Calculations on Al on Sn's site next to Nb on Sn's site in rutile SnO2 in P42/mnm (charge +1, spin 1/2, about Cs symmetry, nucleus: Nb with 6 O at 1.89 to 2.08 Å, part of the defect, 4.69 Å from the atom with the most spin) with DFT-HSE06 (remark: transition-metal guests' couplings missed their lab check) yield a ⁹³Nb Fermi contact hyperfine coupling a$_{iso}$ of -0.32 MHz and an axial part (A∥ − A$_{iso}$)/2 of the niobium-93 hyperfine tensor of 0.17 MHz.
With DD-PBE0 on HSE06 geometries, we obtain for a Nb–H defect pair (Nb$_\text{Zr}$–H$_\text{i}$) in baddeleyite (ZrO$_2$) (charge +1, spin 1/2, about C1 symmetry, nucleus: Nb with 7 O at 2.05 to 2.21 Å and 1 H at 2.34 Å, part of the defect and with the most spin) (remark: transition-metal guests' couplings missed their lab check; much of the isotropic part may be the PAW potential's error; the PAW potential put a test molecule's isotropic part far off; the orbital term is left out, and may be large) a ⁹³Nb Fermi contact hyperfine coupling a$_{iso}$ of -244 MHz.